Calculated properties

Calculations on a (10-11) slab of hexagonal LaC8 (space group P6/mmm) (12.7 Å film) with PBEsol yield an average DOS within approximately ±0.2 eV of the Fermi level of 0.178 states/eV per atom.
Calculations on tetragonal RuNiCuAl2 (space group I4mm) with PBEsol yield an average DOS within approximately ±0.2 eV of the Fermi level of 0.443 states/eV per atom, an arithmetic mean of the Voigt and Reuss shear moduli of 92.38 GPa, a Hill Young's modulus EH of 237.6 GPa, an elastic tensor component C11 of 266.9 GPa, an elastic tensor component C12 of 145.7 GPa and an elastic tensor component C13 of 143.9 GPa.
With HSE06, we obtain for the (110) surface of Mn2CoZn (space group P4mm) (6.0 Å film) an average DOS within approximately ±0.2 eV of the Fermi level of 0.371 states/eV per atom, a spin polarization P close to the Fermi level of -16.57 % and a largest single-site spin moment (m_max) of 4.161 Bohr magnetons.
With vdW-DF, we obtain for a (110) film of Zr5In3 (about 8 Å thick ({101} on the underlying tetragonal axes), with Sn for the outermost In) an average DOS within approximately ±0.2 eV of the Fermi level of 1.117 states/eV per atom.
Calculations on a (001)-oriented film of Sc2Ti2CBi2 (about 15 Å thick (on the ordered crystal's own axes), with Lu for the outermost Sc) with PBEsol yield an average DOS within approximately ±0.2 eV of the Fermi level of 0.713 states/eV per atom.
With r²SCAN, we obtain for a (101) slab of tetragonal Rh3Ni4 (space group I4/mmm) (7.8 Å film) an average DOS within approximately ±0.2 eV of the Fermi level of 1.018 states/eV per atom, a spin polarization P close to the Fermi level of -49.82 % and a largest single-site spin moment (m_max) of 1.087 Bohr magnetons.
Calculations on V4Mo3 (space group R-3m) with LDA yield an average DOS within approximately ±0.2 eV of the Fermi level of 0.860 states/eV per atom.
Calculations on MgCuAs (space group P3m1) with r²SCAN+D3(BJ)-ATM yield an average DOS within approximately ±0.2 eV of the Fermi level of 0.111 states/eV per atom.
Calculations on a (0001) slab of rhombohedral Fe3Ir (space group R-3m) (3.4 Å film) with HSE06 yield an average DOS within approximately ±0.2 eV of the Fermi level of 0.347 states/eV per atom, a spin polarization P close to the Fermi level of -11.16 % and a largest single-site spin moment (m_max) of 3.321 Bohr magnetons.
With rVV10, we obtain for trigonal ZrCl (zirconium monochloride) (space group P-3m1) an average DOS within approximately ±0.2 eV of the Fermi level of 0.570 states/eV per atom and a Fermi velocity averaged over the Fermi surface of 2.381 10⁵ m/s.
Calculations on a (110) slab of cubic TiTaW2 (space group F-43m) (9.0 Å film) with HSE06 yield an average DOS within approximately ±0.2 eV of the Fermi level of 0.940 states/eV per atom.
With HSE03, we obtain for a (001) slab of monoclinic V8Mo4Cr (space group C2/m) (9.1 Å film) an average DOS within approximately ±0.2 eV of the Fermi level of 0.752 states/eV per atom.